Simulation summary

## Cu2Pt3Zn4 (space group C2/m)
r2SCAN meta-GGA results
Bader volume averaged over Pt sites: 18.8 Å³
Bader volume averaged over Cu sites: 11.4 Å³
Bader volume averaged over Zn sites: 11.0 Å³

## B5La2Os2Re (space group C2)
r2SCAN meta-GGA results
Bader volume averaged over La sites: 21.5 Å³
Bader volume averaged over Re sites: 20.3 Å³
Bader volume averaged over Os sites: 18.2 Å³
Bader volume averaged over B sites: 9.5 Å³

## MnO8P2Ti (space group R3)
r²SCAN+U results
Bader volume averaged over Mn sites: 10.9 Å³
Bader volume averaged over Ti sites: 6.8 Å³
Bader volume averaged over P sites: 2.8 Å³
Bader volume averaged over O sites: 15.5 Å³

## In6Na2Tl (space group R-3m)
r2SCAN meta-GGA results
Bader volume averaged over Na sites: 10.1 Å³
Bader volume averaged over Tl sites: 29.5 Å³
Bader volume averaged over In sites: 31.8 Å³